Computed values

Compound & Symmetry & System & Functional & Remark & Result \\
\hline
PdTa & P4/nmm & cell and coordinates from the r²SCAN meta-GGA & r²SCAN+SOC + Boltzmann transport with a constant mean free path & the same calculation in r2SCAN missed its lab check; a component's sign depends on the scattering that is assumed; so anisotropic that a polycrystal's value can lie far from the mean & ordinary low-field Hall coefficient R$_{H}$ for B ∥ a at 295 K (negative for electrons) 0.631 ×10⁻¹⁰ m³/C; weak-field ordinary Hall constant at 295 K for a c-axis field (positive if hole-like) -0.671 ×10⁻¹⁰ m³/C; directional mean of the ordinary Hall coefficient for ω$_{cτ}$ ≪ 1 at 295 K (R$_{H}$ < 0 for electrons) 0.197 ×10⁻¹⁰ m³/C \\
In$_{5}$Hf$_{2}$ & P4/mbm & cell and coordinates from the r²SCAN meta-GGA & LAK + Boltzmann transport with a constant mean free path & the same calculation in r2SCAN missed its lab check; so anisotropic that a polycrystal's value can lie far from the mean & ordinary low-field Hall coefficient R$_{H}$ for B ∥ a at 295 K (negative for electrons) 8.89 ×10⁻¹⁰ m³/C; weak-field ordinary Hall constant at 295 K for a c-axis field (positive if hole-like) 3.63 ×10⁻¹⁰ m³/C; directional mean of the ordinary Hall coefficient for ω$_{cτ}$ ≪ 1 at 295 K (R$_{H}$ < 0 for electrons) 7.14 ×10⁻¹⁰ m³/C \\
ZnNi$_{2}$La$_{2}$ & Immm & r2SCAN-optimized geometry with lattice parameters a < b < c & r²SCAN + Boltzmann transport with a constant mean free path & this method missed its lab check; a component's sign depends on the scattering that is assumed; the bands' parts of the mean Hall coefficient nearly cancel, so unequal scattering could change even its sign & ordinary low-field Hall coefficient R$_{H}$ for B ∥ a at 295 K (negative for electrons) -3.22 ×10⁻¹⁰ m³/C; weak-field ordinary Hall coefficient at 295 K with the magnetic field along the b axis 3.20 ×10⁻¹⁰ m³/C; weak-field ordinary Hall constant at 295 K for a c-axis field (positive if hole-like) 1.70 ×10⁻¹⁰ m³/C; directional mean of the ordinary Hall coefficient for ω$_{cτ}$ ≪ 1 at 295 K (R$_{H}$ < 0 for electrons) 0.562 ×10⁻¹⁰ m³/C \\
Pd5Ga3 & Pbam & r2SCAN structure, axes c < a < b & HSE06 + Boltzmann transport with a constant mean free path & the same calculation in r2SCAN missed its lab check; a component's sign depends on the scattering that is assumed & ordinary low-field Hall coefficient R$_{H}$ for B ∥ a at 295 K (negative for electrons) -2.33 ×10⁻¹⁰ m³/C; weak-field ordinary Hall coefficient at 295 K with the magnetic field along the b axis -4.09 ×10⁻¹⁰ m³/C; weak-field ordinary Hall constant at 295 K for a c-axis field (positive if hole-like) -3.65 ×10⁻¹⁰ m³/C; directional mean of the ordinary Hall coefficient for ω$_{cτ}$ ≪ 1 at 295 K (R$_{H}$ < 0 for electrons) -3.36 ×10⁻¹⁰ m³/C \\